{"compound": "the reaction MoO2Br2* → MoO2Br* + Br* on Mo/Si-terminated tetragonal MoSi2(110)", "method": "rev-vdW-DF2", "remark": "it probably has a faster way to split", "length of the breaking Mo-Br bond in the transition state [Å]": 3.48, "absolute value of the transition-state imaginary frequency, frozen slab [1/cm]": 42, "net Bader charge of the adsorbate at the transition state [e]": -1.55, "ΔZPE‡ (forward) [eV]": -0.03}